DFT results

r2SCAN run on V4Pt5Au (P4/mmm) finished: electrons per atom (filled shells, V 3d) = 3.8, band centre from the Fermi level (filled shells, V 3d) = -1.95 eV, electrons per atom (filled shells, Pt 5d) = 8.9, band centre from the Fermi level (filled shells, Pt 5d) = -4.12 eV, electrons per atom (filled shells, Au 5d) = 9.7, band centre from the Fermi level (filled shells, Au 5d) = -4.42 eV
r²SCAN+rVV10 run on Pd2CsTe3 (#164) finished: electrons per atom (filled shells, Cs 5p) = 6.0, band centre from the valence band top (filled shells, Cs 5p) = -8.97 eV, electrons per atom (filled shells, Pd 4d) = 9.2, band centre from the valence band top (filled shells, Pd 4d) = -2.96 eV, electrons per atom (filled shells, Te 5s) = 1.8, band centre from the valence band top (filled shells, Te 5s) = -11.20 eV